Bi₂Ge₃O₉ in #176, biaxial ε_∥ = +1%, (0001) plane / r2SCAN meta-GGA / ΔE vs. the undeformed cell: 0.711 meV atom⁻¹ / direction-averaged in-plane stress σ_ip (positive for tension): 0.998 GPa
AuCuPd₆ in #123, under uniaxial strain of +1.2% in the [001] direction / MACE-MPA-0 (machine-learned potential) / ΔE vs. the undeformed cell: 0.512 meV atom⁻¹ / tension-positive uniaxial stress: 0.915 GPa
indium nitride (InN) in #136, biaxial ε_∥ = -1%, (001) plane / PET-OMat-S (machine-learned potential) / ΔE vs. the undeformed cell: 1.804 meV atom⁻¹ / direction-averaged in-plane stress σ_ip (positive for tension): -1.690 GPa
C₆N₆O₃ in #4, biaxial ε_∥ = +0.75%, (001) plane / rVV10 / ΔE vs. the undeformed cell: 0.093 meV atom⁻¹ / direction-averaged in-plane stress σ_ip (positive for tension): 0.081 GPa
AgCu₇ in #187, biaxial ε_∥ = +1.5%, (101̄0) plane / GFN1-xTB (tight binding) / ΔE vs. the undeformed cell: 1.687 meV atom⁻¹ / direction-averaged in-plane stress σ_ip (positive for tension): 1.308 GPa
Co3Ni7 in Amm2, +2% uniaxial strain along [100] / EAM (force field) / ΔE vs. the undeformed cell: 3.871 meV atom⁻¹ / tension-positive uniaxial stress: 5.820 GPa
Ba3HfTi2O9 in Amm2, -2.25% biaxial strain in the (010) plane / r2SCAN meta-GGA (remark: doubtful) / ΔE vs. the undeformed cell: 15.85 meV atom⁻¹
alpha-silver gallium oxide in #166, biaxial ε_∥ = +1.5%, (0001) plane / SevenNet-l3i5 (machine-learned potential) / ΔE vs. the undeformed cell: 4.196 meV atom⁻¹ / direction-averaged in-plane stress σ_ip (positive for tension): 3.472 GPa
Nb4VRh5 in P4/mmm, +1.5% biaxial strain in the (001) plane, other dimensions held / r2SCAN meta-GGA (remark: doubtful) / ΔE vs. the undeformed cell: 10.59 meV atom⁻¹
tantalum phosphide (TaP) in #109, under uniaxial strain of -2% in the [001] direction / SCAN+rVV10 / ΔE vs. the undeformed cell: 5.039 meV atom⁻¹ / tension-positive uniaxial stress: -4.976 GPa
CuPt₇ in #225, biaxial ε_∥ = +1%, (001) plane / PET-OMat-S (machine-learned potential) / ΔE vs. the undeformed cell: 1.454 meV atom⁻¹ / direction-averaged in-plane stress σ_ip (positive for tension): 1.504 GPa
Bi₄Cs₃RbSn₄ in #8, under uniaxial strain of -3% in the [001] direction / PET-OMat-S (machine-learned potential) / ΔE vs. the undeformed cell: 2.003 meV atom⁻¹ / tension-positive uniaxial stress: -0.492 GPa
IGZO (InGaZnO₄) in #160, strained +4.5% in shear between [112̄0] and [11̄00] / DFT (PBEsol) / ΔE vs. the undeformed cell: 4.084 meV atom⁻¹ / shear stress component: 2.508 GPa
ordered InP₀.₂As₀.₈ in #44, biaxial ε_∥ = +1.5%, (100) plane / r2SCAN meta-GGA / ΔE vs. the undeformed cell: 4.527 meV atom⁻¹ / direction-averaged in-plane stress σ_ip (positive for tension): 1.721 GPa
Fe₇Mn in #139, strained +3.6% in shear between [100] and [001] / PET-OMat-S (machine-learned potential) / ΔE vs. the undeformed cell: 4.926 meV atom⁻¹ / shear stress component: 3.843 GPa
Ta₈W in #139, strained +1.8% in shear between [100] and [001] / PET-MAD-S 1.6 (machine-learned potential) / ΔE vs. the undeformed cell: 0.958 meV atom⁻¹ / shear stress component: 0.950 GPa
Hf₂NiSi₂ in #12, biaxial ε_∥ = +1.2%, (001) plane / PET-OMat-S (machine-learned potential) / ΔE vs. the undeformed cell: 4.308 meV atom⁻¹ / direction-averaged in-plane stress σ_ip (positive for tension): 3.578 GPa
anticotunnite lithium oxide, biaxial ε_∥ = -1.5%, (100) plane / SevenNet-l3i5+D3(BJ) (machine-learned potential) / ΔE vs. the undeformed cell: 2.036 meV atom⁻¹ / direction-averaged in-plane stress σ_ip (positive for tension): -3.147 GPa
rock-salt sodium fluoride, biaxial ε_∥ = -1.6%, (001) plane / SevenNet-l3i5 (machine-learned potential) / ΔE vs. the undeformed cell: 2.130 meV atom⁻¹ / direction-averaged in-plane stress σ_ip (positive for tension): -1.719 GPa
Bi₂O₆SnZr in #146, strained +1.5% in shear between [0001] and [11̄00] / DFT (PBEsol) / ΔE vs. the undeformed cell: 0.248 meV atom⁻¹ / shear stress component: 0.349 GPa
HfMo₂N₄V in #156, biaxial ε_∥ = +1%, (0001) plane / SevenNet-0 (machine-learned potential) / ΔE vs. the undeformed cell: 3.154 meV atom⁻¹ / direction-averaged in-plane stress σ_ip (positive for tension): 4.821 GPa
MgMnSi in #129, under uniaxial strain of +1.2% in the [001] direction / DFT (PBEsol) / ΔE vs. the undeformed cell: 0.892 meV atom⁻¹ / tension-positive uniaxial stress: 1.679 GPa
B1 cadmium sulfide, biaxial ε_∥ = +3.6%, (111) plane / DFT-LDA / ΔE vs. the undeformed cell: 19.66 meV atom⁻¹ / direction-averaged in-plane stress σ_ip (positive for tension): 4.350 GPa
UCdO4 in Cmmm, +2.4% uniaxial strain along [001] / BEEF-vdW / ΔE vs. the undeformed cell: 5.631 meV atom⁻¹ / tension-positive uniaxial stress: 4.978 GPa
Br₄C₆O₆Ru₂ in #12, strained +1.2% in shear between [100] and [010] / rVV10 / ΔE vs. the undeformed cell: 0.048 meV atom⁻¹ / shear stress component: 0.068 GPa
β-GaS in P63/mmc, +1.5% uniaxial strain along [11-20], other dimensions held / CHGNet 0.3.0+D3(BJ) (machine-learned potential) / ΔE vs. the undeformed cell: 1.465 meV atom⁻¹ / tension-positive uniaxial stress: 1.322 GPa
MnS₂Te in #166, (0001) biaxial strain, ε_∥ = +2%, ε_⊥ = 0 / DFT (PBEsol) / ΔE vs. the undeformed cell: 8.252 meV atom⁻¹ / direction-averaged in-plane stress σ_ip (positive for tension): 3.302 GPa
AsCa in #189, under uniaxial strain of -1% in the [0001] direction / r2SCAN meta-GGA / ΔE vs. the undeformed cell: 0.839 meV atom⁻¹ / tension-positive uniaxial stress: -0.993 GPa
Y6CoBiSb in P-6, +3% biaxial strain in the (10-10) plane, other dimensions held / r2SCAN meta-GGA / ΔE vs. the undeformed cell: 19.21 meV atom⁻¹ / direction-averaged in-plane stress σ_ip (positive for tension): 3.509 GPa
HfNbS₃Te in #156, under uniaxial strain of +0.75% in the [11̄00] direction / rev-vdW-DF2 / ΔE vs. the undeformed cell: 0.191 meV atom⁻¹ / tension-positive uniaxial stress: 0.642 GPa
BaF₆PbSr in #44, under uniaxial strain of -1% in the [100] direction / PET-OMat-S (machine-learned potential) / ΔE vs. the undeformed cell: 0.401 meV atom⁻¹ / tension-positive uniaxial stress: -0.685 GPa
Pt3Al in Pm-3m, +1.6% biaxial strain in the (110) plane, other dimensions held / SevenNet-0 (machine-learned potential) / ΔE vs. the undeformed cell: 10.95 meV atom⁻¹ / direction-averaged in-plane stress σ_ip (positive for tension): 6.959 GPa